DFT results

evGW0@r2SCAN gives Al3As4Ga2P (Imm2) (fixed In2Al3PAs4 cell) a theoretical band gap Eg of 1.81 eV.